DFT results

## orthorhombic MnBiO₃
Boltzmann equation in r2SCAN+U results
remark: without scattering by spins
r2SCAN+U anisotropy ratio (max/min) of the lattice thermal conductivity at room temperature: 1.61
lattice thermal conductivity κ_l along the lowest-conductivity direction, calculated with r²SCAN+U at room temperature: 1.59 W/(m·K)
κ_l,avg (300 K, phonon BTE, r2SCAN+U): 2.01 W/(m·K)

## SrY2O4 (Pnma)
r²SCAN results
formation enthalpy: -3.63 eV per atom

## VF₂ (P4₂/mnm)
Meep, on r2SCAN with the gap of HSE06 results
extinction ratio of the wire-grid polariser at a wavelength of 365 nm: 0.0 dB
optical transmission through the wire-grid polarizer (WGP) at 365 nm: 96 %

## MgGeO₃ ilmenite
HSE results
largest principal value of the lattice thermal conductivity tensor at room temperature (HSE06, phonon BTE): 17.62 W/(m·K)